- Cu3InS4 (I-42m): r2SCAN shortest Cu–S bond length 2.26 Å, shortest In–S bond length 2.48 Å
- TiRh6Zn5 (Cmmm): r2SCAN CIELAB lightness L* 77, CIELAB a* 1, b* -4, chroma (C*ab) 4
- GdS2 (P2_1/c): HSE06 calculated direct band gap 1.89 eV
- Sc6Ge2SeS3 (C2/m): r2SCAN density of states at the Fermi energy 0.30 per eV per atom
- TlCdCl3 (Pnma): r2SCAN+rVV10 shear modulus 12.3 GPa, Young's modulus of elasticity 32.3 GPa, Poisson's ratio ν 0.32, mass density 5.46 g/cm^3, bulk modulus B 29.5 GPa, universal elastic anisotropy index 0.49 [expt.: TlCdCl3 (phase not stated): density = 5.31 g/cm³]
- Ca4Ag2Au (R-3m): r2SCAN Ca 3d partial density of states at the Fermi level per eV per Ca atom 1.00, Ag 4d partial density of states at the Fermi level per eV per Ag atom 0.027, Au 5d partial density of states at the Fermi level per eV per Au atom 0.037
- antiperovskite Sc3PbB: r2SCAN average Bader charge of Sc 1.51 e, average Bader charge of Pb -2.03 e, average Bader charge of B -2.51 e
- LiTl2AuTe2 (Ibam): r2SCAN+rVV10 average Bader charge of Li 0.88 e, average Bader charge of Tl 0.43 e, average Bader charge of Au -0.26 e, average Bader charge of Te -0.74 e
- BaAu4Zn6 (P-6m2): r2SCAN absorptive part of the interband relative permittivity at 3 eV 5.6, absorptive part of the interband relative permittivity at 5 eV 5.3
- KTl2TbCl6 (P2_1/c): r2SCAN+rVV10 volume 30 Å³ per atom
- Sr2AuGa4Al3 (P-4m2): r2SCAN density of states at the Fermi energy 0.27 per eV per atom
- Sc8CN3S3 (R-3m): r2SCAN average Bader charge of Sc 1.61 e, average Bader charge of C -2.18 e, average Bader charge of N -2.05 e, average Bader charge of S -1.52 e
- Cs2CuBrCl6 (I4/mmm): r2SCAN+rVV10 basal-plane hole effective mass 0.70 m_0, hole effective mass along c 7.1 m_0
- CaCuNpSe3 (Cmcm): r2SCAN electron effective mass along [100] 0.34 m_0, electron effective mass along the c axis 1.1 m_0, me*[010] 1.4 m_0
- Cs2CdGe (Cmcm): r2SCAN number of electrons in occupied 5p states per Cs atom 6.0, occupied Cs 5p band centre relative to the VBM -10.39 eV, number of electrons in occupied 4d states per Cd atom 10, occupied Cd 4d band centre relative to the VBM -8.87 eV, number of electrons in occupied 4s states per Ge atom 1.8, occupied Ge 4s band centre relative to the VBM -7.37 eV
- C18H16FNO (P2_1): r2SCAN+rVV10 electron effective mass 3.30 m_0
- AcSCl (P21/c): r2SCAN+rVV10 C44 18.6 GPa, C55 12.8 GPa, C66 21.3 GPa, C15 5.3 GPa, C25 -0.2 GPa, C35 -1.3 GPa
- In3Sn2Bi (P21/m): r2SCAN reflectance dip wavelength 690 nm, dip reflectance 79 %
- marcasite-type OsP2: r2SCAN electron effective mass 0.75 m_0
- Rb7H5S (Cmcm): r2SCAN+rVV10 hole effective mass along [100] 1.1 m_0
- Ta2NiTe6 (C2/m): r2SCAN+rVV10 Ta quadrupolar coupling constant CQ (absolute value) 569 MHz, highest Ta NQR frequency 121 MHz
- Ra2SbCl (R-3m): r2SCAN+rVV10 shifted to the HSE06 gap ordinary-ray index of refraction at a wavelength of 589 nm 2.92, RI at 589 nm (along c) 3.01
- HfSb (Cmcm): r2SCAN density of states at the Fermi level with spin-orbit coupling 0.58 per eV per atom
- Mg6PdIn5 (Cmmm): r2SCAN R(450 nm) 78 %, R(550 nm) 79 %, R(633 nm) 74 %, R(650 nm) 74 %